Calculated properties

With PBEsol, we obtain for U3Ru2NiAl3 (P-62m) a net spin moment of 0.50 μB/atom.